According to PBEsol, a Zn_Cu center (next to 4 Co, 4 Cu and 4 Fe) in Fe2Co3Cu3 (P4mm) (16.7% Zn doping) has a near-Fermi-level density of states (DOS, window half-width ≈ 0.4 eV) of 0.841 states/eV per atom, a spin polarisation of the electronic states near the Fermi level of -47.71 %, a M_tot per cell of 19.33 μB and a largest local magnetic moment (spin contribution) of 2.598 μB.
According to LDA, WTeS (Cm) has a hole conductivity effective mass (directional harmonic mean) of 0.916 mₑ.